Computed values

We ran r2SCAN + spin-orbit coupling on tetragonal AlGaPd₂Co₂Mn₂ (P-4m2, no. 115) and found that its magnetocrystalline anisotropy energy per unit volume is 0.028 MJ/m³ and its E_MCA is 0.0047 meV per magnetic atom.
When cubic Na₃SbO₃ (I-43m, no. 217) (absolute temperature 300 K) is calculated with r2SCAN, the frequency at 50% cumulative lattice thermal conductivity is 42 1/cm and the frequency at 90% cumulative lattice thermal conductivity is 86 1/cm.
We ran HSE06 + spin-orbit coupling on orthorhombic MgSr₂P₂ (Cmc2₁, no. 36) and found that its σaa/τ at zero doping and T = 900 K is 5.4e-05 ×10¹⁸ per Ω m s, its relaxation-time-normalized electrical conductivity of the undoped crystal parallel to the b axis at 900 K is 1.4e-05 ×10¹⁸ per Ω m s and its ratio of c-axis electrical conductivity to relaxation time at 900 K without doping is 1.8e-05 ×10¹⁸ per Ω m s.
When orthorhombic AuSc₂ (Pnma, no. 62) is calculated with r2SCAN, the width of the hyperbolic frequency range is 0.00 eV.
When LaNi₂ (111) grown on CsS (010) is calculated with r2SCAN+rVV10, the interface dipole is 0.70 eV.
When a Sb vacancy defect in CuAu-I-type Ga₂SbAs is calculated with HSE06, the (1-/1+) thermodynamic transition level above the valence band edge is 0.20 eV and the (1-/1+) thermodynamic transition level below the conduction band edge is 0.46 eV.
When monoclinic Y₄CAs (C2/c, no. 15) is calculated with r2SCAN+rVV10, the D(EF) is 0.46 per eV per atom and the unrenormalized Sommerfeld coefficient γ0 is 6.48 mJ/(mol K²).
We ran r2SCAN on orthorhombic In₂IrSm (Cmcm, no. 63) and found that its Vzz(Ir) is 11.5 ×10²¹ V/m², its (Vxx − Vyy)/Vzz at the Ir site is 0.71, its magnitude of CQ(Ir) is 227 MHz and its maximum iridium nuclear quadrupole resonance (NQR) frequency is 122 MHz.
We ran r2SCAN with HSE06 band edges on Al on Sn's site in SrSn(PO4)2 (C2/c) (in the growth that favours it most) (remark: further charges may be stable) and found that its defect formation enthalpy with the Fermi energy at midgap is 0.11 eV.
When tetragonal Pd₂NpGe₂ (I4/mmm, no. 139) is calculated with r2SCAN, the magnitude of CQ(Ge) is 26.6 MHz and the maximum germanium nuclear quadrupole resonance (NQR) frequency is 4.44 MHz.
When monoclinic OsSrNa₂O₆ (P2₁/c, no. 14) is calculated with r2SCAN, the Vzz(Os) is -4.28 ×10²¹ V/m², the (Vxx − Vyy)/Vzz at the Os site is 0.38, the magnitude of CQ(Os) is 89.0 MHz and the maximum osmium nuclear quadrupole resonance (NQR) frequency is 45.5 MHz.
We ran HSE06 + spin-orbit coupling on the interface of SiSn (Sn fraction 0.09375) with SiGe (Ge fraction 0.5625), strained to Si₀.₅Ge₀.₅ (001) (remark: the electron barrier from the first layer into the second missed its lab check) and found that its conduction band offset of Si₀.₄₃₇₅Ge₀.₅₆₂₅ with respect to Si₀.₉₀₆₂₅Sn₀.₀₉₃₇₅ is 0.252 eV.
When Sc2MnRu3 (P63/mmc) is calculated with r2SCAN + spin-orbit coupling, the magnetocrystalline anisotropy energy per unit volume is 0.98 MJ/m³ and the E_MCA is 0.59 meV per magnetic atom.
We ran r2SCAN on the EuSi₂–3C-SiC (100) interface and found that its interfacial energy is 1.40 J/m².
We ran r2SCAN+rVV10 on Cr(O2)F2 (C2/m) and found that its magnetization M is 0.0 μB/atom.
We ran r2SCAN + spin-orbit coupling on tetragonal EuCs₂I₄ (I4/mmm, no. 139) and found that its orbital moment μL of Eu for spins parallel to the c axis is -0.004 μB and its Eu orbital moment for magnetization along the a axis is -0.003 μB.